Calculated properties

formula; symmetry; case; method; remark; result
NbO5U; P2_1/c, no. 14; -; r2SCAN; -; magnetic moment 0.00 μB per atom
CaTe; Pm-3m; -; HSE06; -; computed least direct gap 0.37 eV
BaCaLa2O2F6; R3m; -; r2SCAN; -; formation energy -4.16 eV per atom
CuIn5Te8; I-4m2; (001) surface; r2SCAN+rVV10; may be polar; surface energy 0.44 J/m²